[r2SCAN on HSE06 geometries] monoclinic hafnium oxide, pair made of a F-for-O substitution and a Sr-for-Hf substitution, charge 0, spin 1/2, on the O site with 3 Hf at a mean 2.08 Å, about C1 symmetry, nucleus: Sr with 1 F at 2.30 Å and 6 O at 2.31 to 2.47 Å, part of the defect, 2.37 Å from the atom with the most spin (remark: this charge is never the stable one): net spin within the atom's Voronoi cell = 0.018 electrons
[HSE] 4H-silicon carbide (P6_3mc), pair made of a P-for-C substitution and a vanadium-for-Si substitution, 4H polytype, charge 0, spin 1, on the quasi-cubic site of C and the quasi-cubic site of Si, about C3v symmetry, nucleus: Si with 4 C at 1.84 to 1.93 Å, 2.69 Å from the atom with the most spin, mean of 3 alike: net spin within the atom's Voronoi cell = 0.018 electrons, spin-up minus spin-down s occupation in the atom's PAW sphere = 0.003 electrons, d-orbital spin population in the atom's PAW sphere = 0.007 electrons